## K₂TlNpO₅ (potassium thallium neptunium oxide) [#71]
r2SCAN shifted to the HSE06 gap with spin–orbit coupling results
refractive index n_a at 589 nm: 2.08
refractive index n along [010] at λ = 589 nm: 2.11
c-axis refractive index at 589 nm: 2.02

## Sr₂Mg₃Ag₂ intermetallic [#12]
r²SCAN results
average volume of strontium atoms by Bader partitioning: 23.2 Å³
average volume of magnesium atoms by Bader partitioning: 17.1 Å³
average volume of silver atoms by Bader partitioning: 47.4 Å³

## Ga₅Al₂ intermetallic [#127]
r²SCAN results
average volume of gallium atoms by Bader partitioning: 19.4 Å³
average volume of aluminum atoms by Bader partitioning: 12.4 Å³

## Y₅NiZn₄ intermetallic [#123]
r²SCAN results
density of electronic states at ε_F: 0.80 per eV per atom

## Li3B7O12 [P-1]
r2SCAN shifted to the HSE06 gap results
RI at 589 nm (36° from the c axis): 1.54
refractive index at 589 nm for light polarized at 52° to b: 1.57
principal refractive index at 589 nm (35° from a): 1.59

## AlN (aluminum nitride)
r²SCAN results
K_0: 210 GPa
experiment: bulk modulus 210 GPa (wurtzite, 300 K, adiabatic, derived from single-crystal stiffnesses)

## ScAuIn₂ intermetallic [#123]
r²SCAN results
plasma energy ħω_p: 5.91 eV
√⟨v_F²⟩: 7.89 ×10⁵ m/s
resistivity–mean free path product (ρλ): 11.6 ×10⁻¹⁶ Ω m²
ω_p,min: 5.58 eV
largest principal value of ω_p: 6.07 eV
ρ × λ (best axis): 11.0 ×10⁻¹⁶ Ω m²

## RbLuMo₂O₈ (rubidium lutetium molybdenum oxide) [#164]
HSE06 results
theoretical minimum direct energy gap: 5.58 eV
theoretical electronic band gap E_g with SOC included: 5.53 eV
theoretical E_g^dir (with SOC): 5.55 eV